First-principles data

When Sc2ZrIn [I-4m2] is calculated with GGA-PBEsol, the V/N is 21.7 Å^3/atom. When Ir2RhAl4 [P2/m] is calculated with GGA-PBEsol, the V/N is 14.7 Å^3/atom.